Computed values

When C_O + F near the interface of amorphous SiO₂ on amorphous InGaZnO₄ (1.7 Å from interface 1 on the amorphous InGaZnO₄ side) is calculated with HISS (remark: one site in one model; shallow levels aren't counted; the passivant doesn't stay bonded at the defect; includes a wider rearrangement of the stack), the energetically favored charge state with the Fermi level at the top of the valence band of amorphous InGaZnO₄ is 5 e and the charge state of lowest formation energy at the conduction band minimum of amorphous InGaZnO₄ is -1 e.